We ran hybrid DFT (HSE06) on Cu2Ga2Se3S (Fmm2) and found that its formation energy is -0.64 eV atom⁻¹.